Simulation summary

Crystal, Space group, Case, Method, Energy of formation [eV]
Mo3VSe3Te5, P3m1, "neutral antisite vanadium on the Mo sublattice (site 2 of 3), 36-atom cell, from the pure elements", rVV10, -0.1